## Mg<sub>2</sub>Al<sub>2</sub>FeS<sub>6</sub> in C2/m
BEEF-vdW results
remark: doubtful: the cell isn't fully relaxed
magnetization M: 0.36 μB/atom

## MnCo<sub>2</sub>InN in P4/mmm
LDA results
magnetization M: 0.28 μB/atom

## Rb<sub>2</sub>LiCrI<sub>6</sub> in P-3m1
MS0 results
magnetization M: 0.30 μB/atom

## CoAgAu<sub>5</sub> in R3m, spins alternating (11-20) planes
r2SCAN results
magnetization M: 0.00 μB/atom

## Li<sub>2</sub>NiBr<sub>5</sub> in Cm, -0.8% biaxial strain in the (010) plane
PBEsol results
magnetization M: 0.00 μB/atom

## TiWMoCo in Imm2, +1% uniaxial strain along [010]
r2SCAN results
magnetization M: 0.36 μB/atom

## MgMoF6 in Fm-3m
TASK results
magnetization M: 0.25 μB/atom

## Dy<sub>2</sub>RePt<sub>3</sub>Si<sub>4</sub> in P-4m2
PBEsol+SOC results
magnetization M: 0.93 μB/atom

## PtCuF<sub>4</sub> in Immm, +1.5% uniaxial strain along [100]
PBEsol results
magnetization M: 0.09 μB/atom

## FePd<sub>8</sub> in I4/mmm, spins ferromagnetic
PBEsol results
magnetization M: 0.62 μB/atom

## Ba<sub>2</sub>UCoO<sub>6</sub> in Fm-3m
PBEsol+SOC results
magnetization M: 0.30 μB/atom

## CrHfCN in Imma
r2SCAN results
magnetization M: 0.68 μB/atom